Within HSE, rhombohedral Pu2ZnPd3 [R-3m] is found to have a total magnetic moment per atom of 1.96 μB per atom.